| Crystal | Symmetry | Theory | Calculated smallest direct gap [eV] |
|---|---|---|---|
| InScGe2O7 | C2 | HSE06 | 4.769 |